First-principles data

crystal; space group; functional; calculated band gap [eV]
ScUS3; Cmcm, no. 63; r²SCAN+rVV10; 0.3